| Crystal | System | Theory | Remark | Equilibrium charge state for E_F = E_VBM of a-La2O3 [e] | Stable charge state at the CBM of amorphous La2O3 [e] |
|---|---|---|---|---|---|
| an O vacancy near the interface of amorphous La2O3 on amorphous SiO2 | 1.8 Å into the amorphous La2O3 from interface 1 | TASK | one site in one model; shallow levels aren't counted; the defect moves or rebonds away from this site; a lower structure may be missing | 2 | 0.00 |
| interstitial H near the interface of amorphous La2O3 on amorphous HfO2 | 0.1 Å into the amorphous La2O3 from interface 1, bonded to 1 O at charge +1, bonded to 1 Hf + 2 La at charge -1 | hybrid DFT (HSE06) | one site in one model; shallow levels aren't counted | 1 | -1 |